Simulation summary

Q: What does hybrid DFT (HSE06) give for the (11-20) facet of TaVMoC2 (R3m, No. 160) (slab thickness = 6.0 Å)?
A: The electronic DOS in a window of about ±0.2 eV centered on the Fermi energy is 0.361 states/eV per atom.

Q: What does rMS-RPBEl give for the (001) surface of AuHf (P4/nmm) (12.5 Å film)?
A: The electronic DOS in a window of about ±0.2 eV centered on the Fermi energy is 0.701 states/eV per atom.

Task: estimate the DFT (r2SCAN) result for the (10-10) surface of Ta2RuFe3 (P63/mmc) (12.4 Å film).
Answer: electronic DOS in a window of about ±0.2 eV centered on the Fermi energy 0.950 states/eV per atom, spin polarization near the Fermi level 4.67 % and maximum site-projected spin moment 3.132 μB

Q: What does DFT-PBEsol give for the (001) facet of Rb2TcBr2I4 (C2/m, No. 12) (slab thickness = 18.9 Å)?
A: The electronic DOS in a window of about ±0.2 eV centered on the Fermi energy is 1.217 states/eV per atom.

Q: What does hybrid DFT (HSE06) give for the (100) surface of BaPt2Ga2 (P4/nmm) (6.7 Å film) (remark: doubtful)?
A: The electronic DOS in a window of about ±0.2 eV centered on the Fermi energy is 0.332 states/eV per atom.

Task: estimate the HSE12s result for SnMoSe3Te (Pm, No. 6).
Answer: electronic DOS in a window of about ±0.2 eV centered on the Fermi energy 0.300 states/eV per atom

Q: What does DFT-PBEsol give for the (11-20) facet of Ti3TaAl2C2 (P3m1, No. 156) (slab thickness = 4.6 Å)?
A: The electronic DOS in a window of about ±0.2 eV centered on the Fermi energy is 0.757 states/eV per atom.

Task: estimate the DFT-PBEsol result for Hf3ZrBi2As2 (P3m1).
Answer: electronic DOS in a window of about ±0.2 eV centered on the Fermi energy 0.249 states/eV per atom, Voigt–Reuss–Hill shear modulus 57.94 GPa, Hill-averaged Young's modulus 148.5 GPa, C11 158.3 GPa, C12 81.71 GPa and C13 92.35 GPa

Task: estimate the SCAN+rVV10 result for the (001) facet of TaVSi (Pnma, No. 62) (slab thickness = 11.8 Å).
Answer: electronic DOS in a window of about ±0.2 eV centered on the Fermi energy 0.584 states/eV per atom

Task: estimate the DFT-PBEsol result for the (0001) facet of Au2Sn3 (P6_3/mmc, No. 194) (slab thickness = 19.7 Å) (remark: doubtful).
Answer: electronic DOS in a window of about ±0.2 eV centered on the Fermi energy 0.431 states/eV per atom

Task: estimate the DFT-PBEsol result for the (10-10) surface of Mo2GaC MAX phase (P63/mmc) (13.1 Å film).
Answer: electronic DOS in a window of about ±0.2 eV centered on the Fermi energy 0.787 states/eV per atom

Task: estimate the HSEsol result for the (110) surface of RhNi3Al4 (P4/mmm) (10.2 Å film).
Answer: electronic DOS in a window of about ±0.2 eV centered on the Fermi energy 0.350 states/eV per atom